DFT results

AgHg2InSe4 (Cm) by MACE-MPA-0 (machine-learned potential) → shear modulus (Hill average) 11.41 GPa, Young's modulus (Hill average) 31.16 GPa